DFT results

* Y/Ta co-substituted ZrO2 (monoclinic, P21/c) with cation fractions of 12.5% and 12.5%, respectively, stress-free, one quasi-random Zr24Y4Ta4O64 cell: HSE06 on r2SCAN+rVV10 geometries (remark: not checked against measurements) E − E_Pca2_1 -42.6 meV per formula unit
* bare W(110) surface, reaction Hf(NEtMe)4 → C12H31HfN4* + H* (by C-H scission; Hf(NEtMe)4 = tetrakis(ethylmethylamido)hafnium) at a full inhibitor layer of (dimethylamino)trimethylsilane (bound by SiMe3(NMe2) → SiC5H14N* + ½ H2; 2.0 per nm²), less one molecule per cell,, 1.48 nm² cell: optB88-vdW//r2SCAN+rVV10 (remark: not checked against measurements) TS energy relative to separated reactants -1.36 eV, transition-state energy relative to the adsorbed state 0.53 eV, transition-state destabilization by the inhibitor (positive if raised), inhibited minus uninhibited surface at their respective best sites 1.37 eV, ΔE, separated reactants → adsorbed products -2.85 eV
* Nb(110) bearing 0.8 terrace Cl per nm², etch step *NbCl2 + *Cl → NbCl3(g) (the Nb is an adatom, and takes Cl from the terrace), 1.23 nm² cell: rev-vdW-DF2//r2SCAN+rVV10 (remark: not checked against measurements; a higher saddle may lie on the way; the open-shell product is less sure; the saddle may be that of another motion) max_(i<j) (E_j − E_i) along the reaction path, including desorption 5.69 eV
* splitting of the silicon–hydrogen bond of Si(OSiH3)3–H (a cluster mimicking the native oxide film on silicon) by NH2O⁻ in water, 3 further explicit waters, etchant at 1 mol/L, an alternative to the lowest path found, associative path: ωB97M-V/SMD//B3LYP-D4 (remark: this method missed its lab check) largest free energy barrier at 25 °C measured from the reactants or any preceding minimum 63.0 kJ/mol
* slab model of the monoclinic Hf0.5Zr0.5O2 (001) surface (P21/c, free-standing, 6 cation layers), Hf and Zr in alternate planes, 1×2 cell, bare: r2SCAN+rVV10 (remark: not checked against measurements) average cation Bader charge in cation layer 1 from the surface (averaged over both surfaces) 2.58 e, average cation Bader charge in cation layer 2 from the surface (averaged over both surfaces) 2.66 e, average cation Bader charge in cation layer 3 from the surface (averaged over both surfaces) 2.66 e
* diamond cubic Si (Fd-3m, #227), substitutional aluminum paired with a carbon interstitial defect (Al_Si–C_i), charge 0, spin 1/2, about C2v symmetry, nucleus: Si with 1 C at 1.82 Å and 3 Si at 2.33 to 2.46 Å, 1.82 Å from the atom with the most spin, mean of 2 alike: PBEsol on HSE06 geometries (remark: the isotropic part lacks core polarization) isotropic HFCC of ²⁹Si 16.4 MHz, silicon-29 dipolar hyperfine coupling constant (A∥ − A_iso)/2 0.36 MHz
* MoO2F2(ads) → MoO2F(ads) + F(ads) on the Mo(110) surface: harmonic transition-state theory on RPBE//rev-vdW-DF2 (remark: the saddle has no imaginary mode on a rigid slab; it probably has a faster way to split) lg(k_fwd/s⁻¹) at 200 °C 8.0, lg(k_fwd/s⁻¹) at 300 °C 8.9, lg(k_fwd/s⁻¹) at 400 °C 9.5, log10 of the backward rate constant in site⁻¹ s⁻¹ at 300 °C and unit coverages 6.7, reactive sticking coefficient at 300 °C (log10) 0.0
* the gas-phase dissociative ionization e⁻ + TeBr4 → TeBr3 + Br⁺ + 2 e⁻: PBE0-D3(BJ)//ωB97X-D3(BJ) (remark: not checked against measurements) thermochemical threshold at 0 K 13.60 eV
* dissociative ionization of gas-phase TaCl3Br by electron impact to give TaCl2Br⁺ + Cl + 2e⁻: B2GP-PLYP-D3(BJ)//ωB97X-D3(BJ) (remark: not checked against measurements) thermochemical threshold at 0 K 11.82 eV
* the gas-phase reaction [ZnHI]2 → 2 ZnHI: CCSD(T)//PBE0-D3(BJ) (remark: not checked against measurements) dissociation enthalpy (T = 298 K) 65.4 kJ/mol
* bond-breaking step that turns adsorbed SiHI into adsorbed SiH plus iodine adatom on Ni/Si-terminated NiSi(111): r2SCAN+rVV10//rev-vdW-DF2 (remark: not checked against measurements) reaction energy for separately adsorbed reactants and products -1.16 eV
* CH2C(CH)O(ads) → CH2C(C)O(ads) + H(ads) on the Rh(111) surface: harmonic transition-state theory on r2SCAN+rVV10//rev-vdW-DF2 (remark: the same calculation in rev-vdW-DF2 missed its lab check on barriers; the slab's lower magnetic state isn't used) lg(k_fwd/s⁻¹) at 200 °C 9.2, lg(k_fwd/s⁻¹) at 300 °C 10.0, lg(k_fwd/s⁻¹) at 400 °C 10.6, log10 of the backward rate constant in site⁻¹ s⁻¹ at 300 °C and unit coverages 7.8
* CO adsorbed on Ru(0001), with a quarter layer of O in hcp hollows (2×2), coverage 0.99 per nm², intact: r2SCAN+rVV10 Bader charge on the adsorbate (net, positive for electron loss) -0.20 e, change in work function on adsorption (ΔΦ) 0.21 eV
* the gas-phase abstraction Ru(cymene)(tmm) + OH → Ru(cyclo[C(CH(CH3)2)CHCHC(CH2)CHCH])(tmm) + H2O, cymene: p-cymene, tmm: trimethylenemethane: ωB97X-D3(BJ) Hirshfeld charge of Ru in the first product 0.35 e, r(O–H) for the bond formed in the second product 0.96 angstrom, O–H Mayer bond order in the second product (new bond) 1.00, Hirshfeld atomic charge of O in the second reaction product -0.33 e
* monoclinic ordered Sc0.125Al0.875N (Cm, #8), molybdenum interstitial defect (Mo_i), an ordered alloy: r2SCAN with HSE06 band edges (remark: a lower state may be missing; a further charge may be stable) highest stable charge state 5 e, lowest thermodynamically stable charge state 0.00 e
* amorphous InGaZnO4 with a low mass density of 4.75 g cm⁻³, O atom (bonded to 1 In, 1 Ga and 1 Zn; 3.86 Å from the defect) at interstitial H (charge -1; as H on metal; nearest metals Ga at 1.6 Å, Zn at 2.4 Å, Ga at 3.3 Å, Zn at 3.4 Å and Zn at 3.5 Å): LAK on r2SCAN geometries (remark: such values missed their lab check; a learned potential made the glass; usually not the lowest form at this charge) ¹⁷O quadrupole coupling C_Q (eQV_zz/h) -4.09 MHz
* reaction Sc(MeCp)3(g) + 3 Al(CH3)3(g) → Al3Sc(s) + 9/2 cyclo[C(CH2)CHCHCHCH](g) + 21/2 H2(g): RPBE//rev-vdW-DF2 (remark: this method missed its lab check, putting depositions too far uphill) E_elec(products) − E_elec(reactants) 10.66 eV, Gibbs reaction energy at 200 °C, all gases at 1 bar each 3.22 eV, Gibbs reaction energy at 300 °C, all gases at 1 bar each 2.06 eV, Gibbs reaction energy at 400 °C, all gases at 1 bar each 0.88 eV
* Br substituting for one Ni atom at a depth of 4.2 Å in Al/Ni-terminated NiAl(110): rev-vdW-DF2 (remark: this method missed its lab check on pure metals) E_sub (Br from HBr(g) − ½ H2(g), Ni to FM bulk Ni) 4.73 eV
* amorphous indium zinc oxide with an atomic In:Zn ratio of 1:1, In atom (bonded to 6 O; 2.73 Å from the defect) at interstitial H (charge +1; as a hydroxyl; nearest metals In at 2.6 Å, Zn at 2.6 Å, In at 2.7 Å, In at 2.9 Å and In at 3.0 Å): LAK on r2SCAN geometries (remark: such values missed their lab check, which had only other elements; a learned potential made the glass; includes a lasting rearrangement of the glass) ¹¹⁵In quadrupolar coupling constant C_Q -256 MHz
* reaction MnO(OH)(g) + e⁻ → Mn(OH)(g) + O⁻(g): CCSD(T)//ωB97X-D3(BJ) (remark: not checked against measurements) thermochemical threshold at 0 K 2.70 eV
* amorphous Ta2O5 sandwiched between TiN(001) electrodes with 5.2 additional O atoms/nm², Ta atom (bonded to 6 O at 1.90 to 2.15 Å and 1 N at 2.81 Å; 2.7 Å into the amorphous Ta2O5 from the electrode's outer plane) in a stack: PBEsol ΔSCF on r2SCAN geometries (remark: atoms' shifts narrowly missed their lab check; one small model of the interface; the oxide's binding energies are probably too high) Ta 4f binding-energy shift from gaseous TaF5 (Fermi-level reference for the solid, vacuum-level reference for the gas) -10.03 eV
* gaseous ZnMe(SiMe3), name: methyl(trimethylsilyl)zinc: binary-encounter-Bethe (BEB) theory on Hartree-Fock orbitals with an ωB97M-V threshold (remark: not checked against measurements) electron-impact ionisation rate coefficient for Maxwellian electrons at kT = 2 eV 6.3e-16 m³/s, electron-impact ionisation rate coefficient for Maxwellian electrons at kT = 3 eV 4.4e-15 m³/s, electron-impact ionisation rate coefficient for Maxwellian electrons at kT = 5 eV 2.6e-14 m³/s, electron-impact ionisation rate coefficient for Maxwellian electrons at kT = 10 eV 1.3e-13 m³/s
* monoclinic As2Se3 (P2_1/c, #14), boron interstitial defect (B_i): G₀W₀@r2SCAN + r2SCAN+rVV10 relaxation energies (remark: a lower state may be missing; not converged with the cell's size; not checked against measurements) transition level ε(1+/0) measured from the VBM 1.14 eV, acceptor ionization energy (0/1−) 1.40 eV
* amorphous In-Ga-Zn oxide (In:Ga:Zn = 2:1:1), O atom (bonded to 2 In and 2 Zn; 3.80 Å from the defect) at an O vacancy (charge 0; the missing O was bonded to 4 In; nearest metals In at 1.7 Å, In at 1.9 Å, In at 2.4 Å, In at 2.7 Å and In at 3.6 Å): LAK on r2SCAN geometries (remark: such values missed their lab check; a learned potential made the glass) ¹⁷O quadrupole coupling C_Q (eQV_zz/h) -2.62 MHz
* amorphous oxide with a metal composition of In:Ga:Zn = 2:1:3, O atom (bonded to 2 In and 1 Zn; 2.09 Å from the defect) at interstitial H (charge -1; as a hydroxyl; nearest metals Zn at 2.5 Å, Zn at 2.5 Å, Zn at 2.6 Å, In at 2.7 Å and In at 2.7 Å): HSE06 on r2SCAN geometries (remark: such values missed their lab check; a learned potential made the glass; metals trap two of the electrons, and in HSE06 such forms are almost never as stable as charge +1; includes a lasting rearrangement of the glass) ¹⁷O quadrupole coupling C_Q (eQV_zz/h) -6.17 MHz
* bare TiN(100), reaction MoOF4 → MoOF3* + F* at a full inhibitor layer of acetylacetone (enol) (bound by Hacac → C5H7O2* + ½ H2; 3.4 per nm²), less one molecule per cell,, 1.78 nm² cell, gas at 10 Pa: transition-state theory on rev-vdW-DF2//r2SCAN+rVV10 (remark: not checked against measurements; its electronic state is in doubt; with estimated vibrations) log10 of the net rate per site in s⁻¹ at 250 °C, for this reaction in the absence of competing ones 4.2, log10 of the net rate per site in s⁻¹ at 400 °C, for this reaction in the absence of competing ones 4.2, log10 of the net rate per site in s⁻¹ at 550 °C, for this reaction in the absence of competing ones 4.1
* one fluorine atom incorporated on the molybdenum sublattice of Mo3Si at 0.6 Å below the silicon-terminated (110) face, F relaxes off the site: rev-vdW-DF2 (remark: this method missed its lab check on pure metals; metastable, as the impurity lies lower away from the site) incorporation energy of F in place of Mo (F supplied by gaseous HF minus ½ H2, displaced atom going to crystalline Mo) 1.47 eV, segregation energy relative to the equivalent site 4.1 Å below the surface (negative if this site is favored) -1.76 eV
* Si(OEt)4 adsorbed on Si0.5Ge0.5(100)-(2×1), with one Cl on each dimer atom, coverage 0.82 per nm², intact: rev-vdW-DF2//r2SCAN+rVV10 (remark: not checked against measurements; one random arrangement of the alloy) E_ad (negative values indicate attraction to the surface) -0.56 eV
* CH2C adsorbed on Si-terminated TiSi(210) (axes b < c < a): rev-vdW-DF2 (remark: this method missed its lab check) formation energy ΔE_f with respect to gaseous CH4 and H2 2.22 eV
* the aqueous cleavage of the Si-Si bond of SiH2(SiH3)-SiH3 (a cluster model of silicon) by water (helped by F⁻), 3 further explicit waters, etchant at 1 mol/L, direct path with no adduct: ωB97M-V/SMD//B3LYP-D4 (remark: this method missed its lab check) Gibbs free energy of association of the separated reactants into the reactant complex at 25 °C 29.8 kJ/mol, relative free energy of the post-cleavage intermediate carrying a new group on its center (25 °C, sum of isolated reactants set to zero) 97.4 kJ/mol, relative free energy of the second transition structure (H transfer) at 25 °C, with the sum of the isolated reactants set to zero 101.5 kJ/mol, relative Gibbs energy of the post-reaction complex (25 °C, separated reactants as zero) -40.6 kJ/mol
* amorphous oxide with a metal composition of In:Ga:Zn = 2:1:2, O atom (neighbours Ga at 1.82 Å (which has 4 O), Ga at 1.92 Å (5 O), Zn at 1.92 Å (4 O)), defect-free, quenched sample 1, 1 eV broadening, energy scale calibrated to ZnO's measured peak: r2SCAN with a full core hole (remark: such values missed their lab check; a learned potential made the glass) oxygen K-edge photoabsorption onset (defined by σ reaching 0.25 Mb) 532.57 eV, center of gravity of the O K-edge absorption from 528 to 548 eV 538.54 eV, oxygen K-edge absorption peak energy (1st of 2 peaks) 536.1 eV, energy of the 2nd of 2 peaks in the O K-edge XANES 538.8 eV
* bare RuAl(110) surface, surface Al atom (bonded to 6 Ru and 2 Al, and to O of the adsorbate; 0.1 Å above the adsorbate-free surface's top heavy atom) beside intact adsorbed AlMe2(OiPr), coverage 1.00 per nm²: r2SCAN ΔSCF on r2SCAN+rVV10 geometries (remark: its lab check passed, but had no case like this; at best metastable, as a reacted form is lower) XPS chemical shift of Al 2p3/2 from the substrate component 0.69 eV, Al 2p3/2 XPS shift due to initial-state effects, measured from the substrate's own peak 0.72 eV, ΔBE_final(Al 2p3/2) vs. substrate peak -0.03 eV